the reaction W((CH3)3CN)2(N(CH3)2)2(g) + 4 N2H4(g) → W(s) + 12 HCN(g) + 17 H2(g) was studied in ωB97M-V with measured sublimation enthalpies (remark: this method missed its lab check), where its change in enthalpy on reaction, ΔH, at 298 K equals 15.55 eV.
Within ωB97M(2) with measured sublimation enthalpies and rev-vdW-DF2's formation energy of the solid, the reaction TiCpCl3(g) + 7/2 SiH2Cl2(g) → TiSi2(s) + 3/2 SiCl2(g) + 5/2 C2H2(g) + 7 HCl(g) (remark: the same calculation in ωB97M-V missed its lab check) is found to have a change in enthalpy on reaction, ΔH, at 298 K of 12.52 eV.
the reaction Pt(MeCp)(CH3)3(g) + 9 HCOOH(g) → Pt(s) + 18 CO(g) + 17 H2(g) was studied in ωB97M-V with measured sublimation enthalpies (remark: this method missed its lab check), where its change in enthalpy on reaction, ΔH, at 298 K equals 13.35 eV.
Within ωB97M(2) with measured sublimation enthalpies and rev-vdW-DF2's formation energy of the solid, the reaction MoH2Cp2(g) + 4 SiCl4(g) + 4 H2(g) → MoSi2(s) + 2 cyclo[CH(SiCl3)CHCHCHCH](g) + 10 HCl(g) (remark: the same calculation in ωB97M-V missed its lab check) is found to have a change in enthalpy on reaction, ΔH, at 298 K of 5.77 eV.
the reaction Rh(EtCp)(chd)(g) + 7/2 N2H4(g) → Rh(s) + C6H6(g) + 7 HCN(g) + 9 H2(g) (chd: 1,3-cyclohexadiene) was studied in ωB97M-V with measured sublimation enthalpies (remark: this method missed its lab check), where its change in enthalpy on reaction, ΔH, at 298 K equals 5.64 eV.
Within CCSD(T) with measured sublimation enthalpies and rev-vdW-DF2's formation energy of the solid, the reaction Ta((CH3)3CN)(N(CH3)2)3(g) + 3 [Al(CH3)2Cl]2(g) → Al3Ta(s) + 3 Al(CH3)Cl2(g) + CH3C(CH2)CH3(g) + 3 CH3NCH2(g) + 5/4 C2H4(g) + HCN(g) + 3/2 H2(g) + 11/2 CH4(g) is found to have a change in enthalpy on reaction, ΔH, at 298 K of 7.77 eV.
the reaction 5 Ti(CH3)Cl3(g) + 27/2 Si2Cl6(g) + 5/2 H2(g) → Ti5Si3(s) + 24 SiCl4(g) + 5 CH4(g) was studied in ωB97M-V with measured sublimation enthalpies and rev-vdW-DF2's formation energy of the solid (remark: this method missed its lab check), where its change in enthalpy on reaction, ΔH, at 298 K equals -10.01 eV.
the reaction MoCp(CO)2(NO)(g) + 3/2 HCHO(g) → Mo(s) + 3/2 C2H2(g) + HCN(g) + 9/2 CO(g) + 2 H2(g) was studied in CCSD(T) with measured sublimation enthalpies, where its change in enthalpy on reaction, ΔH, at 298 K equals 3.61 eV.
the reaction 1/3 Ru3(CO)12(g) + 3/2 AlH(CH3)2(g) → RuAl(s) + 1/2 Al(CH3)3(g) + 4 CO(g) + 3/2 CH4(g) was studied in ωB97M(2) with measured sublimation enthalpies and rev-vdW-DF2's formation energy of the solid (remark: the same calculation in ωB97M-V missed its lab check), where its change in enthalpy on reaction, ΔH, at 298 K equals -0.25 eV.
the reaction Cu(P(CH3)3)Cp(g) + 1/3 NH3(g) → Cu(s) + CpH(g) + P(CH3)3(g) + 1/6 N2(g) was studied in CCSD(T) with measured sublimation enthalpies, where its change in enthalpy on reaction, ΔH, at 298 K equals 0.42 eV.
Within ωB97M-V with measured sublimation enthalpies, the reaction Ir(CH2CHCH2)(CO)3(g) + 7/4 O2(g) → Ir(s) + CH2CCH2(g) + 3 CO2(g) + 1/2 H2O(g) (remark: this method missed its lab check) is found to have a change in enthalpy on reaction, ΔH, at 298 K of -7.63 eV.
the reaction Co(EtCp)2(g) + 14 NH3(g) → Co(s) + 14 HCN(g) + 23 H2(g) was studied in ωB97M(2) with measured sublimation enthalpies (remark: the same calculation in ωB97M-V missed its lab check), where its change in enthalpy on reaction, ΔH, at 298 K equals 25.95 eV.
the reaction 3 Al(CH3CH(CH2)CH3)3(g) + 2 Ni(PF3)4(g) → Ni2Al3(s) + 9/2 CH3CH(CH3)CH3(g) + 9/2 CH3C(CH2)CH3(g) + 8 PF3(g) was studied in ωB97M-V with measured sublimation enthalpies and rev-vdW-DF2's formation energy of the solid (remark: this method missed its lab check), where its change in enthalpy on reaction, ΔH, at 298 K equals -0.54 eV.
the reaction Ru(CH2CHCH2)2(cod)(g) + 4 chd(g) → Ru(s) + 4 cyclo[CH2CH2CH2CH2CHCH](g) + 7/3 C6H6(g) (chd: 1,3-cyclohexadiene, cod: 1,5-cyclooctadiene) was studied in ωB97M(2) with measured sublimation enthalpies (remark: the same calculation in ωB97M-V missed its lab check), where its change in enthalpy on reaction, ΔH, at 298 K equals -4.67 eV.
the reaction 3 Al(CH3)3(g) + 1/2 [ScBr3]2(g) → Al3Sc(s) + 3 C2H6(g) + 3 CH3Br(g) was studied in CCSD(T) with measured sublimation enthalpies and rev-vdW-DF2's formation energy of the solid, where its change in enthalpy on reaction, ΔH, at 298 K equals 2.66 eV.
the reaction 3 Al(CH3CH(CH2)CH3)3(g) + Cu(acac)2(g) → CuAl(s) + 2 Al(CH3CH(CH2)CH3)2(acac)(g) + 5 CH3C(CH2)CH3(g) + 5/2 H2(g) (acac: acetylacetonate) was studied in ωB97M-V with measured sublimation enthalpies and rev-vdW-DF2's formation energy of the solid (remark: this method missed its lab check), where its change in enthalpy on reaction, ΔH, at 298 K equals -2.17 eV.
Within ωB97M(2) with measured sublimation enthalpies, the reaction Ni(dmap)2(g) + 2 SiH4(g) → Ni(s) + 2 SiH3OCH(CH2N(CH3)2)(CH3)(g) + H2(g) (dmap: 1-dimethylamino-2-propoxide) (remark: the same calculation in ωB97M-V missed its lab check) is found to have a change in enthalpy on reaction, ΔH, at 298 K of -1.39 eV.